orthorhombic SO3 (Ama2) by HSE06+D3 -> calculated lowest direct band-gap energy E_dir 7.005 eV